Simulation summary

Within r2SCAN+rVV10, one Pb atom on free-standing monolayer 1T-HfSe2 with one Se vacancy in the upper face (where it lands from below) (remark: the spin state depends on the k-mesh) is found to have a Hirshfeld moment of Pb of 0.01 μB and a net spin moment of 2 μB.